Task: estimate the vdW-DF-C09 result for MgSc2ZrO (space group P4/mmm).
Answer: computed energy band gap 0.0 eV

Q: What does LDA give for WAu8 (space group I4/mmm)?
A: The computed energy band gap is 0.0 eV.

Task: estimate the HSE06 result for MgHgZnSe3 (space group Imm2).
Answer: computed energy band gap 1.6 eV

Task: estimate the r2SCAN result for ScAuSn (space group P-62m).
Answer: computed energy band gap 0.0 eV